We ran PBEsol on Al$_6$N$_5$P in Cm, no. 8 and found that its energy of formation is -1.2 eV/atom.